pyrite-type MgTe2 was studied in r²SCAN, where its B0 equals 41 GPa.
Li4NbO5 (space group P-1) was studied in r²SCAN, where its B0 equals 81 GPa.